Simulation summary

Ag₅AuCa₃Mg₃ (Cm, #8) | PET-OMat-S (machine-learned potential) | transverse sound velocity v_t of the polycrystalline aggregate: 1.747 km s⁻¹ | elastic-constant Debye temperature T_D: 203.9 K
AsB₄P₂Sb (P4̄m2, #115) | PBEsol | transverse sound velocity v_t of the polycrystalline aggregate: 5.209 km s⁻¹ | elastic-constant Debye temperature T_D: 716.8 K
AsBi₃Ca₂Sr₂Zn₂ (Cm, #8) | PET-OMat-S (machine-learned potential) | transverse sound velocity v_t of the polycrystalline aggregate: 1.934 km s⁻¹ | elastic-constant Debye temperature T_D: 204.6 K
SrAsH (P21/m) | PBEsol | transverse sound velocity v_t of the polycrystalline aggregate: 2.293 km s⁻¹ | elastic-constant Debye temperature T_D: 272.8 K